DFT results

| Compound | System | Functional | Quadrupole coupling eQVzz/h of ²⁷Al [MHz] | Net spin on the atom (in its Voronoi cell) [electrons] |
|---|---|---|---|---|
| alpha-aluminium oxide | C–vacancy defect pair (CO–VO), charge +1, spin 1/2, about C1 symmetry, nucleus: Al with 5 O at 1.84 to 2.06 Å and 1 C at 2.08 Å, 2.08 Å from the atom with the most spin | DD-PBE0 on HSE06 geometries | -6.23 | 0.044 |